Within r²SCAN, an O atom (bonded to 1 In, 1 Ga and 2 Zn; 3.70 Å from the defect) at an O vacancy with two H 3.6 and 3.9 Å away (charge +2; as one H on metal and a hydroxyl; the missing O was bonded to 1 In and 3 Zn; the metals nearest to the vacant site are Zn at 1.7 Å, Zn at 2.2 Å, Zn at 2.2 Å, In at 2.5 Å and Zn at 3.0 Å) in amorphous In-Ga-Zn oxide (In:Ga:Zn = 2:1:3) (remark: not checked against measurements; a learned potential made the glass; without the cell's charged background, about 0.2 eV higher per unit of positive charge; with the core hole its sign may differ) is found to have an initial-state O 1s binding-energy shift (relative to its element's mean in the defect-free film) of 0.52 eV and an initial-state O 1s binding-energy shift (relative to the same atom without the defect) of -0.14 eV.